* Al₃Cu₇ (Cm), in the unit cell of Ni₃Cu₇: BEEF-vdW density of states N(E) averaged over approximately E_F ± 0.2 eV 0.286 states/eV per atom